Formula, Symmetry, Method, Result, lab value
BaLa2In2O7, P42/mnm, r2SCAN shifted to the HSE06 gap, ordinary-ray index of refraction at a wavelength of 589 nm 2.06; refractive index n in the crystallographic c direction at λ = 589 nm 2.07, -
Rb3HgGe2Br9, "P-3m1, #164", r2SCAN+rVV10 shifted to the HSE06 gap, ordinary-ray index of refraction at a wavelength of 589 nm 1.66; refractive index n in the crystallographic c direction at λ = 589 nm 1.48, -
Mg2NiF6, "P42/mnm, #136", r2SCAN+U shifted to the HSE06 gap, ordinary-ray index of refraction at a wavelength of 589 nm 1.44; refractive index n in the crystallographic c direction at λ = 589 nm 1.46, -
RaFe2(P2O7)2, P-1, r2SCAN+U shifted to the HSE06 gap, "n (λ = 589 nm, E at 36° to c) 1.70; refractive index n at 52° from [010] (λ = 589 nm) 1.72; RI at 589 nm (vibration direction 41° from a) 1.74", -
BaO2, "P21/c, #14", r2SCAN shifted to the HSE06 gap, "RI at 589 nm (almost normal to the bc plane) 1.79; refractive index along the b axis at 589 nm 1.80; n (λ = 589 nm, E at 3° to c) 1.92", "BaO2 (I4/mmm): refractive index 1.775 (at 589 nm, middle principal value)"
Na2Nb3Cl9, "C2/m, #12", r2SCAN shifted to the HSE06 gap, "refractive index along the b axis at 589 nm 1.98; n (λ = 589 nm, E at 41° to c) 1.98; RI at 589 nm (vibration direction 17° from a) 2.06", -
TaSbO4, "Pc, #7", r2SCAN shifted to the HSE06 gap, "n (λ = 589 nm, E at 22° to c) 2.26; refractive index along the b axis at 589 nm 2.28; RI at 589 nm (vibration direction 31° from a) 2.41", "TaSbO4 (stibiotantalite, Pna21): refractive index 2.4 (single crystal, at 589 nm, middle principal value)"
HoPO4, I41/amd, r2SCAN shifted to the HSE06 gap, ordinary-ray index of refraction at a wavelength of 589 nm 1.72; refractive index n in the crystallographic c direction at λ = 589 nm 1.80, -
TiSb(PO4)3, "R3c, #161", r2SCAN shifted to the HSE06 gap, ordinary-ray index of refraction at a wavelength of 589 nm 1.75; refractive index n in the crystallographic c direction at λ = 589 nm 1.73, -
KCeZnTe3, "Cmcm, #63", r2SCAN+rVV10 shifted to the HSE06 gap, "n (E ∥ a, λ = 589 nm) 2.61; refractive index along the b axis at 589 nm 2.46; refractive index n in the crystallographic c direction at λ = 589 nm 2.61", -
Cs3Mo4O4(PO4)3, "P1, #1", r2SCAN+U shifted to the HSE06 gap, refractive index n at 47° from [010] (λ = 589 nm) 1.60; RI at 589 nm (vibration direction 30° from a) 1.69; refractive index n at 44° from [010] (λ = 589 nm) 1.74, -
Co3Sn(PO4)4, Pm, r2SCAN+U shifted to the HSE06 gap, "n (E ∥ a, λ = 589 nm) 2.00; refractive index along the b axis at 589 nm 2.04; refractive index along c* at a wavelength of 589 nm 2.30", -
Y3CuSiS7, P63, r2SCAN shifted to the HSE06 gap, ordinary-ray index of refraction at a wavelength of 589 nm 2.73; refractive index n in the crystallographic c direction at λ = 589 nm 2.64, -
C8H7ClO, "P212121, #19", r2SCAN+rVV10 shifted to the HSE06 gap, "n (E ∥ a, λ = 589 nm) 1.64; refractive index along the b axis at 589 nm 1.78; refractive index n in the crystallographic c direction at λ = 589 nm 2.01", -
Na3TbDy2O6, "C2/m, #12", r2SCAN shifted to the HSE06 gap, "refractive index along c* at a wavelength of 589 nm 1.78; n (E ∥ a, λ = 589 nm) 1.88; refractive index along the b axis at 589 nm 1.88", -
CdAsO2F, P21/m, r2SCAN shifted to the HSE06 gap, "RI at 589 nm (almost normal to the bc plane) 1.83; n (λ = 589 nm, E at 8° to c) 1.93; refractive index along the b axis at 589 nm 2.03", -